First-principles data

| Crystal | Case | Theory | Remark | Shortest Al–O bond length [Å] | Maximum Al–O bond length [Å] |
|---|---|---|---|---|---|
| clean α-Al$_2$O$_3$(0001) slab | surface Al atom (bonded to 4 O; 1.9 Å below the adsorbate-free surface's top heavy atom) beside the adsorbed product of the step SiCl3* → SiCl2* + Cl* (earlier: Si2Cl6 dissociates at its bond to SiCl3; SiCl3 = trichlorosilyl), coverage 0.73 per nm² | r2SCAN+rVV10 | the product may have lower forms | 1.72 | 2.07 |